DFT results

| formula | system | functional | remark | result |
|---|---|---|---|---|
| BP (F-43m) with Be on 3.12% of the B sites (1.3×10²¹ cm⁻³) | periodic array of neutral dopants, at the undoped r2SCAN lattice, no spin-orbit coupling | HSE06 on r2SCAN geometries | not checked against measurements | scattering potential of the dopant for valence band holes (product of cell volume and r.m.s. matrix element, wave vector change 0.69 Å⁻¹, 0.43 eV from the band edge) 63 eV Å³ |
| SiGe (F-43m) with Be on 6.25% of the Ge sites (1.5×10²¹ cm⁻³) | ordered alloy, periodic array of neutral dopants, at the undoped r2SCAN lattice, no spin-orbit coupling | r2SCAN | not checked against measurements | scattering potential of the dopant for valence band holes (product of cell volume and r.m.s. matrix element, wave vector change 0.80 Å⁻¹, 0.36 eV from the band edge) 100 eV Å³ |